[r2SCAN+rVV10] α-quartz SiO2(0001) with 9.7 geminal SiOH/nm², band of the O-H stretch of hydrogen-bonded OH bonded to Hf and Si (one mode per cell) at the reacting site after the step O-H* + HfCl4 → O-HfCl3* + HCl, 1.4 nm² surface cell (remark: the product may have lower forms): average length of the stretching bonds = 0.991 angstrom, axial component of the bond's Cartesian interatomic force constant = 37.4 eV/Å², H-bond length d(H···O) = 1.87 angstrom